Compound & Symmetry & System & Method & Remark & Result \\
\hline
calcium titanium oxide (Ca$_2$TiO$_4$) & Pnma & V$_{\mathrm{Ca}}$ defect, 4a site, fractional coordinates 0, 0, 0, growth limit where the defect forms most readily & r²SCAN with HSE06 band edges & further charges may be stable & formation energy with the Fermi level at midgap 1.99 eV \\
CsPrS2 & R-3m & Pr on Cs's site & r²SCAN+rVV10 with HSE06 band edges & further charges may be stable; 4f levels left out & trap level E$_t$ − E$_v$ (+2/+1) 2.51 eV; trap depth E$_c$ − E$_t$ (+2/+1) 0.50 eV \\